Calculated properties

PET-OMat-S (machine-learned potential) gives MgHfBi [P4/nmm, #129] (remark: without LO-TO splitting) a maximum zone-center phonon frequency (no LO-TO splitting) of 229 cm⁻¹.
PET-OMat-S+D3(BJ) (machine-learned potential) predicts that BaCuAs [I41md] (remark: without LO-TO splitting) has a maximum zone-center phonon frequency (no LO-TO splitting) of 189 cm⁻¹.